First-principles data

| Crystal | Space group | Functional | Lowest optical phonon frequency at Γ (imaginary shown as negative) [cm-1] |
|---|---|---|---|
| tetragonal dinickel boride | I4/mcm | HISS | 145.5 |